DFT results

transition-state theory on r2SCAN+rVV10 run on biaxially strained (−3.0%) clean Si(001)-(2×1), reaction Si2H6(g) → SiH3* + SiH3* (dissociative adsorption; the two halves go to facing atoms of two dimer rows) at whichever two nearby dimer atoms give the lowest path (bare Si and bare Si), 2.22 nm² cell (remark: this method missed its lab check on barriers; a state with two lone dangling bonds may have a lower, spin-polarized form) finished: log10 k_ads→TS (k in s⁻¹) at 800 °C = 9.7, log10 k_ads→TS (k in s⁻¹) at 1000 °C = 10.1
transition-state theory on RPBE//r2SCAN+rVV10 run on α-cristobalite SiO2(101) with 4.9 single silanols per nm², reaction In-O-H* + Hf(NMe2)4 → In-O-Hf(NMe2)3* + HNMe2 (next cycle's ligand exchange; following O-H* + InMe3 → O-InMe2* + CH4 and then O-InMe2* + H2O → O-InMe(OH)* + CH4 and then O-InMe(OH)* + H2O → O-In(OH)2* + CH4; the grafted In is bonded to one O and one OH of the surface), 1.63 nm² cell (remark: r2SCAN+rVV10 missed its lab check on barriers; a barrierless path may exist; a lower path may exist; the products lie above the transition state) finished: log10 k_ads→TS (k in s⁻¹) at 100 °C = 10.2, log10 k_ads→TS (k in s⁻¹) at 200 °C = 10.7, log10 k_ads→TS (k in s⁻¹) at 300 °C = 11.0, log10 k_ads→TS (k in s⁻¹) at 400 °C = 11.2
transition-state theory on r2SCAN+rVV10 run on clean Si(001)-2×1, reaction AsH2C(CH3)3(g) → AsHC(CH3)3* + H* (dissociative adsorption; AsHC(CH3)3 goes to the Si atom and H to the Ge atom) at neighbouring atoms of two dimers in one row (bare Si and bare Ge), 2.36 nm² cell (remark: this method missed its lab check on barriers; a state with two lone dangling bonds may have a lower, spin-polarized form) finished: log10 k_ads→TS (k in s⁻¹) at 400 °C = 10.1, log10 k_ads→TS (k in s⁻¹) at 600 °C = 10.7, log10 k_ads→TS (k in s⁻¹) at 800 °C = 11.1, log10 k_ads→TS (k in s⁻¹) at 1000 °C = 11.4